At the ωB97M-V/SMD//B3LYP-D4 with no outer waters level, the aqueous [Cu(CN)2(H2O)]⁻ ion (T-shaped, singlet, ligand bound by 2 C; ligand, in any protonation state: cyanide) shows a Wiberg bond order from Cu to the ligand's C of 0.41.